Calculated properties

DFT-HSE06 predicts that TiHfSi₄C₆ (Cm) has a theoretical minimum direct energy gap of 1.512 eV and a median of the optical transition energies of 5.604 eV.
DFT-HSE06 predicts that SnPb₃MgSe₅ (R3m) has a theoretical minimum direct energy gap of 0.619 eV.
DFT (LDA) predicts that Ca₂TeF₂ (P3̄m1) ((112̄0)-plane biaxial strain: -1.5%, cell clamped out of plane) has a theoretical minimum direct energy gap of 1.426 eV.
HSE12s predicts that Ca₄Sb₂S (I4̄2d) ((001) in-plane biaxial strain of -0.5%) has a theoretical minimum direct energy gap of 1.662 eV.
HSE06+D3 gives C14H24Ge2 (C2/m) (at 1 GPa) a theoretical minimum direct energy gap of 5.724 eV.
DFT-HSE06 gives Y₄CuAg₃Te₈ (P4̄) a theoretical minimum direct energy gap of 2.520 eV.
WC gives LuBiC3N6 (R3) a theoretical minimum direct energy gap of 2.971 eV.
PBEsol+D3(BJ) predicts that C2H6Zn (P21/c) (at 4 GPa) has a theoretical minimum direct energy gap of 4.296 eV.
vdW-DF3-opt2 gives CdNaF₃ (R3c) (lattice fixed to that of NaHgF₃) a theoretical minimum direct energy gap of 3.341 eV.
evGW0@r²SCAN gives NbRbI₅Cl (P1) a theoretical minimum direct energy gap of 1.937 eV.
MVS predicts that YbRbSe₂ (R3̄m) (remark: 4f levels left out) has a theoretical minimum direct energy gap of 3.590 eV.
HSE06+D3 gives CS₂ (Pbcn) (external pressure of 2 GPa) a theoretical minimum direct energy gap of 3.572 eV and a hole conductivity effective mass (directional harmonic mean) of 0.897 m_e.
TPSSh gives LiAgB2S4 (I-4) (+2.25% shear strain between [110] and [001]) a theoretical minimum direct energy gap of 3.240 eV.
DFT-HSE06 predicts that Sn₃O₄ (P2₁/c) ((100) in-plane biaxial strain of +1.5%) has a theoretical minimum direct energy gap of 2.933 eV.
Measurements on BaO (NaCl type, Fm-3m) at ambient pressure find a smallest direct gap of 3.98 eV (single crystal, 2 K, direct gap at X point). TASK predicts that NiAs-type BaO (P6₃/mmc) (external pressure of 4 GPa) has a theoretical minimum direct energy gap of 3.840 eV.
TPSSh predicts that In₂MgSe₄ (P4̄2m) has a theoretical minimum direct energy gap of 1.878 eV.